Simulation summary

monoclinic RhAg2SiSe5 (P21/m, monoclinic) | r2SCAN+rVV10 | formation enthalpy: -0.34 eV atom⁻¹
tetragonal AlPO4 (I41/amd, tetragonal) | r2SCAN meta-GGA | formation enthalpy: -2.62 eV atom⁻¹ [observed: AlPO4 (berlinite, P3121): formation enthalpy -1733.4 kJ/mol (298.15 K)]